First-principles data

With anisotropic Eliashberg theory in r²SCAN, we obtain for PtCuBe2 [P4/mmm] an anisotropic Eliashberg Tc (r2SCAN) of 3.1 K.
With r²SCAN, of the electrons alone, at long wavelengths, we obtain for BaAgP [P63/mmc] a birefringence magnitude of 0.699 and a n of 3.282.